We ran r²SCAN+rVV10 with HSE06 band edges on a BaTe(100)/ferroelectric orthorhombic ZrO2(100) stack and found that its valence offset (film less substrate) is 3.11 eV and its conduction offset (film less substrate) is -0.348 eV.

When NiSi(111) on Bi2O2Se(101), lattice match 2 is calculated with r²SCAN+rVV10 with HSE06 band edges (remark: this method failed a lab check: a barrier's change between two metals on one substrate), the electron barrier is -0.408 eV and the hole barrier is 1.36 eV.

We ran r²SCAN+rVV10 on a vertical MoSTe/Mo0.75W0.25Te2 heterostructure of monolayers and found that its binding energy is 17.5 meV/Å², its spacing is 3.94 Å and its interface dipole is -0.0474 eV.

When Zr2GeTe [#160] is calculated with r²SCAN, the net moment is 0.00 μB/atom.

When W3Ti on a-ZrO2 is calculated with r²SCAN (remark: a learned potential made the glass), the work function of the parted electrode is 3.87 eV and the unrelaxed work of separation is 3.63 J/m².

We ran r²SCAN+rVV10 on Fm-3m Cs2TeCl6(100) on Pbcn BiVO4(010) and found that its work of separation is 0.241 J/m², its shortest distance across is 3.05 Å and its interface dipole is -1.16 eV.

We ran r²SCAN+rVV10 on the Cu(001)/Ti-terminated Ti2AlN(0001) interface and found that its work of separation is 4.54 J/m², its work of adhesion (at most twice the metal's surface energy) is 4.04 J/m², its contact angle is 0 degrees and its spacing is 2.12 Å.

We ran r²SCAN+rVV10 on BaMg2Sb2(0001) covered by Re(0001) (remark: this method failed a lab check: work of separation) and found that its work of separation is 2.13 J/m².